We ran r2SCAN on M'-yttrium tantalate in P2/c and found that its lattice thermal conductivity along a at 300 K by the Boltzmann equation in r2SCAN is 7.14 W/(m K), its lattice thermal conductivity along b at 300 K by the Boltzmann equation in r2SCAN is 4.73 W/(m K), its lattice thermal conductivity along c at 300 K by the Boltzmann equation in r2SCAN is 7.66 W/(m K), its free path beyond which half of the heat is carried at 300 K by the Boltzmann equation in r2SCAN is 22.6 nm, its mean lattice thermal conductivity with one isotope of each element at 300 K by the Boltzmann equation in r2SCAN is 6.54 W/(m K) and its share of the heat-carrying phonons' scattering that is by four-phonon collisions at 300 K by the Boltzmann equation in r2SCAN is 4.2 %.
When kesterite Cu2ZnGeS4 in I-4 is calculated with r2SCAN, the lattice thermal conductivity along a at 300 K by the Boltzmann equation in r2SCAN is 8.24 W/(m K), the lattice thermal conductivity along b at 300 K by the Boltzmann equation in r2SCAN is 8.24 W/(m K), the lattice thermal conductivity along c at 300 K by the Boltzmann equation in r2SCAN is 8.21 W/(m K), the free path beyond which half of the heat is carried at 300 K by the Boltzmann equation in r2SCAN is 156.4 nm, the mean lattice thermal conductivity with one isotope of each element at 300 K by the Boltzmann equation in r2SCAN is 8.31 W/(m K) and the share of the heat-carrying phonons' scattering that is by four-phonon collisions at 300 K by the Boltzmann equation in r2SCAN is 13.2 %.
We ran r2SCAN+rVV10 on CdIn2GeN4 in I-42m and found that its lattice thermal conductivity along a at 300 K by the Boltzmann equation in r2SCAN is 38.10 W/(m K), its lattice thermal conductivity along b at 300 K by the Boltzmann equation in r2SCAN is 38.10 W/(m K), its lattice thermal conductivity along c at 300 K by the Boltzmann equation in r2SCAN is 33.77 W/(m K), its free path beyond which half of the heat is carried at 300 K by the Boltzmann equation in r2SCAN is 231.7 nm, its mean lattice thermal conductivity with one isotope of each element at 300 K by the Boltzmann equation in r2SCAN is 38.71 W/(m K) and its share of the heat-carrying phonons' scattering that is by four-phonon collisions at 300 K by the Boltzmann equation in r2SCAN is 5.6 %.
We ran r2SCAN on Gd2ZrO5 in Cmcm (remark: without scattering by spins) and found that its lattice thermal conductivity along a at 300 K by the Boltzmann equation in r2SCAN is 9.78 W/(m K), its lattice thermal conductivity along b at 300 K by the Boltzmann equation in r2SCAN is 6.52 W/(m K), its lattice thermal conductivity along c at 300 K by the Boltzmann equation in r2SCAN is 10.86 W/(m K), its mean lattice thermal conductivity with one isotope of each element at 300 K by the Boltzmann equation in r2SCAN is 9.10 W/(m K) and its lattice thermal conductivity in its best direction at 300 K by the Boltzmann equation in r2SCAN is 10.86 W/(m K).
When tricalcium aluminate in I4/mmm is calculated with r2SCAN, the lattice thermal conductivity along a at 300 K by the Boltzmann equation in r2SCAN is 8.49 W/(m K), the lattice thermal conductivity along b at 300 K by the Boltzmann equation in r2SCAN is 8.49 W/(m K), the lattice thermal conductivity along c at 300 K by the Boltzmann equation in r2SCAN is 4.68 W/(m K), the free path beyond which half of the heat is carried at 300 K by the Boltzmann equation in r2SCAN is 5.8 nm, the mean lattice thermal conductivity with one isotope of each element at 300 K by the Boltzmann equation in r2SCAN is 7.25 W/(m K) and the share of the heat-carrying phonons' scattering that is by four-phonon collisions at 300 K by the Boltzmann equation in r2SCAN is 13.4 %.
When zinc-blende beryllium sulfide is calculated with r2SCAN, the lattice thermal conductivity along a at 300 K by the Boltzmann equation in r2SCAN is 150.06 W/(m K), the lattice thermal conductivity along b at 300 K by the Boltzmann equation in r2SCAN is 150.06 W/(m K), the lattice thermal conductivity along c at 300 K by the Boltzmann equation in r2SCAN is 150.06 W/(m K), the free path beyond which half of the heat is carried at 300 K by the Boltzmann equation in r2SCAN is 154.0 nm, the mean lattice thermal conductivity with one isotope of each element at 300 K by the Boltzmann equation in r2SCAN is 162.70 W/(m K) and the share of the heat-carrying phonons' scattering that is by four-phonon collisions at 300 K by the Boltzmann equation in r2SCAN is 5.2 %.
When dolomite-type SrSn(BO3)2 is calculated with r2SCAN, the lattice thermal conductivity along a at 300 K by the Boltzmann equation in r2SCAN is 8.72 W/(m K), the lattice thermal conductivity along b at 300 K by the Boltzmann equation in r2SCAN is 8.72 W/(m K), the lattice thermal conductivity along c at 300 K by the Boltzmann equation in r2SCAN is 5.59 W/(m K), the free path beyond which half of the heat is carried at 300 K by the Boltzmann equation in r2SCAN is 42.9 nm, the mean lattice thermal conductivity with one isotope of each element at 300 K by the Boltzmann equation in r2SCAN is 7.77 W/(m K) and the share of the heat-carrying phonons' scattering that is by four-phonon collisions at 300 K by the Boltzmann equation in r2SCAN is 7.4 %.
When Mg2BN2Br in C2/c is calculated with r2SCAN, the lattice thermal conductivity along a at 300 K by the Boltzmann equation in r2SCAN is 4.77 W/(m K), the lattice thermal conductivity along b at 300 K by the Boltzmann equation in r2SCAN is 4.49 W/(m K), the lattice thermal conductivity along c at 300 K by the Boltzmann equation in r2SCAN is 4.09 W/(m K), the free path beyond which half of the heat is carried at 300 K by the Boltzmann equation in r2SCAN is 9.1 nm, the mean lattice thermal conductivity with one isotope of each element at 300 K by the Boltzmann equation in r2SCAN is 4.56 W/(m K) and the share of the heat-carrying phonons' scattering that is by four-phonon collisions at 300 K by the Boltzmann equation in r2SCAN is 18.0 %.
When AgZn2GaSe4 in I-42m is calculated with r2SCAN, the lattice thermal conductivity along a at 300 K by the Boltzmann equation in r2SCAN is 3.14 W/(m K), the lattice thermal conductivity along b at 300 K by the Boltzmann equation in r2SCAN is 3.14 W/(m K), the lattice thermal conductivity along c at 300 K by the Boltzmann equation in r2SCAN is 3.05 W/(m K), the free path beyond which half of the heat is carried at 300 K by the Boltzmann equation in r2SCAN is 71.0 nm, the mean lattice thermal conductivity with one isotope of each element at 300 K by the Boltzmann equation in r2SCAN is 3.15 W/(m K) and the share of the heat-carrying phonons' scattering that is by four-phonon collisions at 300 K by the Boltzmann equation in r2SCAN is 21.0 %.
When Cs2MgSnTe4 in I-42m is calculated with r2SCAN+rVV10, the lattice thermal conductivity along a at 300 K by the Boltzmann equation in r2SCAN is 0.77 W/(m K), the lattice thermal conductivity along b at 300 K by the Boltzmann equation in r2SCAN is 0.77 W/(m K), the lattice thermal conductivity along c at 300 K by the Boltzmann equation in r2SCAN is 1.52 W/(m K), the free path beyond which half of the heat is carried at 300 K by the Boltzmann equation in r2SCAN is 13.4 nm, the mean lattice thermal conductivity with one isotope of each element at 300 K by the Boltzmann equation in r2SCAN is 1.04 W/(m K) and the share of the heat-carrying phonons' scattering that is by four-phonon collisions at 300 K by the Boltzmann equation in r2SCAN is 9.9 %.
When BeCdSn2P4 in I-4 is calculated with r2SCAN, the lattice thermal conductivity along a at 300 K by the Boltzmann equation in r2SCAN is 18.53 W/(m K), the lattice thermal conductivity along b at 300 K by the Boltzmann equation in r2SCAN is 18.53 W/(m K), the lattice thermal conductivity along c at 300 K by the Boltzmann equation in r2SCAN is 17.21 W/(m K), the free path beyond which half of the heat is carried at 300 K by the Boltzmann equation in r2SCAN is 390.9 nm, the mean lattice thermal conductivity with one isotope of each element at 300 K by the Boltzmann equation in r2SCAN is 19.44 W/(m K) and the share of the heat-carrying phonons' scattering that is by four-phonon collisions at 300 K by the Boltzmann equation in r2SCAN is 7.7 %.
When CdGa4O7 in C2/c is calculated with r2SCAN, the lattice thermal conductivity along a at 300 K by the Boltzmann equation in r2SCAN is 4.78 W/(m K), the lattice thermal conductivity along b at 300 K by the Boltzmann equation in r2SCAN is 4.26 W/(m K), the lattice thermal conductivity along c at 300 K by the Boltzmann equation in r2SCAN is 6.67 W/(m K), the free path beyond which half of the heat is carried at 300 K by the Boltzmann equation in r2SCAN is 39.4 nm, the mean lattice thermal conductivity with one isotope of each element at 300 K by the Boltzmann equation in r2SCAN is 5.37 W/(m K) and the share of the heat-carrying phonons' scattering that is by four-phonon collisions at 300 K by the Boltzmann equation in r2SCAN is 11.4 %.
We ran r2SCAN on LiCu2AsS4 in I-42m and found that its lattice thermal conductivity along a at 300 K by the Boltzmann equation in r2SCAN is 4.66 W/(m K), its lattice thermal conductivity along b at 300 K by the Boltzmann equation in r2SCAN is 4.66 W/(m K), its lattice thermal conductivity along c at 300 K by the Boltzmann equation in r2SCAN is 4.98 W/(m K), its free path beyond which half of the heat is carried at 300 K by the Boltzmann equation in r2SCAN is 98.8 nm, its mean lattice thermal conductivity with one isotope of each element at 300 K by the Boltzmann equation in r2SCAN is 4.79 W/(m K) and its share of the heat-carrying phonons' scattering that is by four-phonon collisions at 300 K by the Boltzmann equation in r2SCAN is 14.6 %.
We ran r2SCAN on ordered Mg0.6Hg0.4Se in I-4m2 and found that its lattice thermal conductivity along a at 300 K by the Boltzmann equation in r2SCAN is 1.39 W/(m K), its lattice thermal conductivity along b at 300 K by the Boltzmann equation in r2SCAN is 1.39 W/(m K), its lattice thermal conductivity along c at 300 K by the Boltzmann equation in r2SCAN is 0.34 W/(m K), its free path beyond which half of the heat is carried at 300 K by the Boltzmann equation in r2SCAN is 7.1 nm, its mean lattice thermal conductivity with one isotope of each element at 300 K by the Boltzmann equation in r2SCAN is 1.07 W/(m K) and its share of the heat-carrying phonons' scattering that is by four-phonon collisions at 300 K by the Boltzmann equation in r2SCAN is 33.4 %.
When CaMgS2 in R-3m is calculated with r2SCAN, the lattice thermal conductivity along a at 300 K by the Boltzmann equation in r2SCAN is 8.93 W/(m K), the lattice thermal conductivity along b at 300 K by the Boltzmann equation in r2SCAN is 8.93 W/(m K), the lattice thermal conductivity along c at 300 K by the Boltzmann equation in r2SCAN is 10.47 W/(m K), the free path beyond which half of the heat is carried at 300 K by the Boltzmann equation in r2SCAN is 15.0 nm, the mean lattice thermal conductivity with one isotope of each element at 300 K by the Boltzmann equation in r2SCAN is 9.81 W/(m K) and the share of the heat-carrying phonons' scattering that is by four-phonon collisions in r2SCAN at 300 K is 18.3 %.
When CaZrGeO5 in P-1 is calculated with r2SCAN, the lattice thermal conductivity along a at 300 K by the Boltzmann equation in r2SCAN is 2.61 W/(m K), the lattice thermal conductivity along b at 300 K by the Boltzmann equation in r2SCAN is 2.95 W/(m K), the lattice thermal conductivity along c at 300 K by the Boltzmann equation in r2SCAN is 2.73 W/(m K), the free path beyond which half of the heat is carried at 300 K by the Boltzmann equation in r2SCAN is 6.3 nm, the mean lattice thermal conductivity with one isotope of each element at 300 K by the Boltzmann equation in r2SCAN is 2.83 W/(m K) and the share of the heat-carrying phonons' scattering that is by four-phonon collisions at 300 K by the Boltzmann equation in r2SCAN is 11.3 %.